## gaseous Cu(acac)(py), name: (acetylacetonato)(pyridine)copper
ωB97M-V//ωB97X-D3(BJ) results
remark: not checked against measurements; the double hybrid and the other functionals disagree
vertical ionization energy: 6.75 eV
adiabatic ionization energy: 6.32 eV

## alpha-quartz SiO₂, Sn incorporated on the Si sublattice adjacent to P incorporated on the Si sublattice (Sn_Si–P_Si), total magnetic moment 1 μB for q = 0 and 0 μB for q = -1, metastable configuration at q = 0
DD-r2SCAN results
remark: such values missed their lab check
vertical emission energy if radiative (electron capture at charge 0): 1.72 eV
vertical photoionization energy (electron release from charge -1): 5.46 eV
vertical emission energy if radiative (hole capture at charge -1): 5.12 eV
vertical photoionization energy (hole release from charge 0): 8.86 eV

## c-BN, Cu on B's site, net spin 3 μB at charge +1 and 2 μB at charge 0
HISS results
mass-weighted displacement ΔQ between the charge states (+1/0): 0.66 amu^½ Å
largest displacement of an atom between the charge states (+1/0): 0.05 Å

## MgO (space group Fm-3m), Al on Mg's site next to Ti on Mg's site, charge +1, spin 1, about C2v symmetry
HSE06 results
net spin on all the Al atoms: 0.00 electrons
net spin on all the Mg atoms: 0.06 electrons
net spin on all the O atoms: 0.26 electrons
net spin on all the Ti atoms: 1.67 electrons

## an O vacancy near the interface of amorphous Al2O3 on monolayer MoS2, 5.3 Å into the amorphous Al2O3 from interface 2, at a site bonded to 3 Al, Fermi level at the VBM of monolayer MoS2, against O2 molecules
HISS results
remark: one site in one model; a nearby site is lower; a lower state of another sort isn't counted; not converged with the cell's size; a lower structure may be missing; not checked against measurements
formation energy (charge +2): 0.85 eV

## Si, O in an interstitial position adjacent to F in an interstitial position (Oᵢ–Fᵢ), total magnetic moment 1 μB for q = 0 and 0 μB for q = -1, metastable configuration at q = 0
HSE06 results
remark: one charge is never the lowest (negative U); from an extrapolated curve; such barriers missed their lab check, and real ones can be far lower
Marcus capture barrier (electron capture at charge 0): 0.16 eV
classical capture barrier from the configuration-coordinate curves (hole capture at charge -1): 0.00 eV
Marcus capture barrier (hole capture at charge -1): 0.01 eV

## a-GaZnO (Ga:Zn = 1:1), Ga atom (bonded to 4 O; 3.65 Å from the defect) at an O vacancy holding one H (charge +1; as H on metal; the missing O was bonded to 2 Ga and 1 Zn; nearest metals Ga at 1.8 Å, Zn at 2.0 Å, Ga at 2.8 Å, Ga at 3.5 Å and Ga at 3.6 Å)
LAK on r2SCAN geometries results
remark: such values missed their lab check; a learned potential made the glass
quadrupole coupling C_Q of ⁷¹Ga: -16.3 MHz

## bilayer of GaSe-type Ga2SSe (Se-Ga-Ga-S from the bottom) on GaS sliding from AbbA BccB to AbbA CaaC stacking, atomic planes listed from the bottom, A/B/C for anions, layers strained to share one in-plane unit cell
LDA results
remark: not checked against measurements
lattice constant: 3.574 Å
change in the electrostatic potential step (vacuum above minus below): 50.0 mV
switchable 2D polarization (half the magnitude of the change in the vertical dipole per area): 0.221 pC/m
sliding barrier (out of AbbA CaaC stacking): 14.42 meV per unit cell
sliding barrier per area (out of AbbA CaaC stacking): 1.303 meV/Å²
sliding barrier (out of AbbA BccB stacking): 10.95 meV per unit cell

## Mo(NH3)P adsorbed on Mo/N-terminated β-Mo2N(001)
rev-vdW-DF2 results
net Bader charge on the adsorbate: -0.11 e
work function change on adsorption (one adsorbate per 1.08 nm²): -0.92 eV
highest harmonic wavenumber of the adsorbate: 3444 cm-1

## gaseous 3-hexyne, C atom (bonded to 2 H and 2 C; one of 2 alike), isolated molecule
CCSD(T) with a fixed core hole on r2SCAN+rVV10 geometries results
core-level C 1s binding-energy shift (relative to C bonded to 4 H in gaseous CH4): 0.40 eV

## metathesis reaction SnH(CH₃)₃ + SiH₄ → SnH₂(CH₃)₂ + SiH₃CH₃ in the gas phase
PBE0-D3(BJ)//ωB97X-D3(BJ) results
remark: not checked against measurements
activation enthalpy at 298 K (from separated reactants, singlet path): 241.4 kJ/mol

## W substituting for Al at the Σ5 (310)[001] symmetric tilt grain boundary in θ-CuAl2, most stable site, one solute atom per 0.91 nm²
r²SCAN results
shortest W-Al distance from the solute: 2.61 Å
shortest W-Cu distance from the solute: 2.71 Å
Hirshfeld magnetic moment of the W solute: 0.00 μB
Voronoi volume of the W solute: 15.2 Å³

## the gas-phase oxidative addition MoI4 + CH4 → MoH(CH3)I4
transition-state theory with Eckart tunneling on PW6B95-D3(BJ)//ωB97X-D3(BJ) results
remark: the same calculation in ωB97M-V missed its lab check on rates; needs a change of spin, so may be far slower; may be far slower at low pressure; a path in another spin may be far faster
log10 of the rate constant in cm³ molecule⁻¹ s⁻¹ (100 °C, singlet path, high-pressure limit): -41.8
log10 of the rate constant in cm³ molecule⁻¹ s⁻¹ (200 °C, singlet path, high-pressure limit): -35.6
log10 of the rate constant in cm³ molecule⁻¹ s⁻¹ (300 °C, singlet path, high-pressure limit): -31.6
log10 of the rate constant in cm³ molecule⁻¹ s⁻¹ (400 °C, singlet path, high-pressure limit): -28.7

## 0.25 ML O(fcc)/Ir(111)-(2×2), Cl atom (bonded to W, and to Ir of the surface; Cl-W 2.58 Å, Cl-surface Ir 2.40 Å) of intact adsorbed WOCl4, coverage 0.98 × 10¹⁴ cm⁻²
RPBE ΔSCF on r2SCAN+rVV10 geometries results
remark: not checked against measurements; partly dissociated, with a bond stretched by over 18%; at best metastable, as a reacted form is lower; a bond of the surface opens
core-level Cl 2p3/2 binding-energy shift (relative to Cl bonded to W in gaseous WOCl4, after adding the adsorbate-free surface's work function): -2.35 eV

## Al(N(CH3)2) adsorbed on Al-terminated Ni2Al3(10-11)
RPBE//rev-vdW-DF2 results
remark: the same calculation in rev-vdW-DF2 missed its lab check
formation energy (against Al(s), CH4(g), NH3(g) and H2(g)): 1.85 eV

## monoclinic ZrO₂, Tc incorporated on the Zr sublattice (Tc_Zr), overall spin moment 2 μB when the defect charge is +1, 3 μB when it is 0
r²SCAN results
remark: the host also self-traps holes; from an extrapolated curve; such barriers missed their lab check, and real ones can be far lower
classical capture barrier from the configuration-coordinate curves (hole capture at charge 0): 0.03 eV

## α-Al₂O₃, Ru incorporated on the Al sublattice (Ru_Al), charge +1, spin 1, about C1 symmetry, nucleus: Ru with 6 O at 1.93 to 1.99 Å, part of the defect and with the most spin
HSE06 results
remark: not checked against measurements
quadrupole coupling eQVzz/h of ¹⁰¹Ru: 244 MHz
field-gradient asymmetry η: 0.11

## the aqueous reaction HF + [SiF3(OAl(OH)3)]⁻ → SiF4 + [Al(OH)4]⁻, undissociated molecules at 1 mol/L in pure water, no explicit solvent
r2SCAN-D4/SMD//B3LYP-D4 results
remark: checked against only a few measurements; the continuum hydrates HF too weakly; continuum solvation is poor at so high a charge
Gibbs energy of reaction at 25 °C: 26.6 kJ/mol

## the gas-phase dissociative ionization e⁻ + AcOnBu → CH3CH2CH2CH2OCO⁺ + CH3 + 2 e⁻, parent molecule: butyl acetate
CCSD(T)//ωB97X-D3(BJ) results
thermochemical threshold energy at 0 K: 10.86 eV

## TaC (space group Fm-3m), Sn diffusion by exchange with a vacancy, replacing carbon, with a carbon-site vacancy as its partner
optB86b-vdW on r2SCAN geometries results
remark: the same calculation in r2SCAN missed its lab check
activation energy of diffusion at a fixed vacancy concentration: 3.06 eV

## a-InZnO (In:Zn = 2:1), O atom (bonded to 4 Zn at 1.91 to 2.01 Å), quenched, defect-free, sample ID 8
LAK on r2SCAN geometries results
remark: such values missed their lab check; a learned potential made the glass
quadrupole coupling C_Q of ¹⁷O: 2.31 MHz

## α-quartz GeO₂ (space group P3₁21), Pt in an interstitial position (Ptᵢ), in the lowest-energy configuration along its migration path
r²SCAN results
remark: a rival form or path lies close; not checked against measurements
lowest principal value of the elastic dipole (positive if it expands the crystal) (charge 0): 3.0 eV
middle principal value of the elastic dipole (positive if it expands the crystal) (charge 0): 4.1 eV
highest principal value of the elastic dipole (positive if it expands the crystal) (charge 0): 8.4 eV

## the reaction Co(tmeda)Cl2* → Co(CH3N(CH3)CH2CHN(CH3)CH3)Cl2* + H* on Si-terminated CoSi2(111) precovered with 8.1 H per nm², 1.49 nm² cell, tmeda: tetramethylethylenediamine
optB88-vdW//rev-vdW-DF2 results
remark: the same calculation in rev-vdW-DF2 missed its lab check on clean surfaces' barriers; an adsorbed state may be short-lived; it may split as it lands; the layer has a lower arrangement that the search missed; the barrier may be too low, as DFT didn't follow the whole path
activation barrier from the adsorbed reactant: 2.00 eV

## a-GaZnO (Ga:Zn = 5:1), Ga atom (with a share of the trapped electrons; neighbours O at 1.86, 1.90 and 1.91 Å; nearest metal Ga at 2.61 Å; 3.68 Å from the defect) at interstitial H (charge -1; as a hydroxyl; nearest metals Ga at 2.4 Å, Ga at 2.6 Å, Zn at 2.7 Å, Ga at 3.0 Å and Ga at 3.2 Å)
r²SCAN results
remark: such values missed their lab check; a learned potential made the glass; metals trap two of the electrons; includes a lasting rearrangement of the glass
quadrupole coupling C_Q of ⁷¹Ga: -24.1 MHz
field-gradient asymmetry η: 0.38

## C on Si's site near the interface of SiO2 on 4H-SiC(11-20), 0.6 Å into the amorphous SiO2 from interface 2, at a site bonded to 1 C + 3 O
r²SCAN results
remark: one site in one model; involves a charge that breaks a bond of the interface's own; its depth differs with its charge; the same calculation in HSE06 missed its lab check
effective correlation energy U (charge -1): 0.67 eV

## the reaction HCHO* → CH2* + O* on Ru(0001) precovered with 2.9 CH2CHCH2 per nm², 1.02 nm² cell
rev-vdW-DF2 results
remark: this method missed its lab check on clean surfaces' barriers
activation barrier from the adsorbed reactant: 0.93 eV
reverse activation barrier from the separately adsorbed products: 1.93 eV
energy of the transition state less that on the clean surface, both relative to the gas: 0.00 eV

## a-InGaO (In:Ga = 1:5), O atom (of a hydroxyl; neighbours Ga at 1.84 Å (which has 4 O), In at 2.15 Å (6 O); H at 0.987 Å; 0.99 Å from the defect) at interstitial H (charge +1; as a hydroxyl; nearest metals Ga at 2.2 Å, Ga at 2.5 Å, In at 2.6 Å, Ga at 2.8 Å and Ga at 3.0 Å)
LAK with a full core hole on r2SCAN geometries results
remark: such values missed their lab check; a learned potential made the glass
shift of the onset of the O K-edge absorption (relative to the same atom without the defect): 1.84 eV
shift of the centroid of the O K-edge absorption (relative to the same atom without the defect): 0.90 eV

## bare bixbyite In2O3(111), C atom (bonded to 2 H, N and C; C-N 1.46 Å, C-C 1.53 Å; one of 3 alike) of intact adsorbed Hf(NEtMe)4, coverage 0.56 per nm²
r2SCAN+rVV10 results
shortest bond length C-H: 1.09 Å
longest bond length C-H: 1.10 Å
height above the adsorbate-free surface's top heavy atom: 4.1 Å

## bulk MnCl2 (space group R-3m), etch reaction MnCl2(s) + CF3COOH(g) → MnCl(CF3COO)(g) + HCl(g)
r2SCAN+rVV10 results
overall reaction energy per atom removed: 2.50 eV

## Hf on Si's site near the interface of orthorhombic Hf0.5Zr0.5O2(100) on amorphous SiO2, 1.2 Å into the amorphous SiO2 from interface 2, at a site bonded to 4 O, Fermi level at the VBM of orthorhombic Hf0.5Zr0.5O2, against hcp Hf and Si
HSE06 results
remark: one site in one model; its rebonding leaves an atom further out short of a bond; a hybrid's energy for a metal is a doubtful reference; not checked against measurements
formation energy (charge +2): -4.01 eV
formation energy (charge +1): -2.57 eV

## ZnO, Te incorporated on the O sublattice (Te_O), total magnetic moment 0 μB for q = +4 and 1 μB for q = +3, metastable configuration at q = +3
HSE06 results
remark: the same atoms are lower as another defect; one charge is never the lowest (negative U); an unsure charge correction
mass-weighted displacement ΔQ between the charge states (+4/+3): 8.95 amu^½ Å
largest displacement of an atom between the charge states (+4/+3): 0.79 Å

## elementary step CH₂CHCHC* + * → CHCHCHC* + H* on Co(0001)
optB88-vdW//rev-vdW-DF2 results
remark: the same calculation in rev-vdW-DF2 missed its lab check
activation barrier from the adsorbed reactant: 0.54 eV